With PBE, we obtain for chromium phosphide (P6_3/mmc) (input structure: wurtzite (B4)) a total magnetic moment per atom of 0.75 μB per atom.
Calculations on YbMn2Sb2 (P-3m1) ((0001) biaxial strain, ε = -1%) with PBE yield a total magnetic moment per atom of 0.00 μB per atom.
Calculations on BaLa2Ni2O7 (I4/mmm) with r²SCAN yield a total magnetic moment per atom of 0.17 μB per atom.
Calculations on Cs2AgFeF6 (P-3m1) with r²SCAN yield a total magnetic moment per atom of 0.17 μB per atom.
With PBEsol, we obtain for a sheet of VSeTe (+1% biaxial strain in its plane) a total magnetic moment per atom of 0.33 μB per atom.
With PBEsol, we obtain for RuFe (Cmmm) a total magnetic moment per atom of 1.63 μB per atom.
With rSCAN, we obtain for RhNiCu (I4mm) (+1% biaxial strain in the (001) plane) a total magnetic moment per atom of 0.53 μB per atom.
With rev-vdW-DF2, we obtain for V2S3Te (P3m1) a total magnetic moment per atom of 0.25 μB per atom.